Computed values

1. cubic boron nitride, N self-interstitial, charge 0, spin 1/2, about D2 symmetry, nucleus: B with 4 N at 1.54 to 1.58 Å, 2.5 Å from the atom with the most spin, mean of 4 alike: HSE06 hybrid DFT ¹¹B quadrupolar coupling constant C_Q -0.26 MHz, quadrupole asymmetry parameter 0.66, net spin within the atom's Voronoi cell 0.000 electrons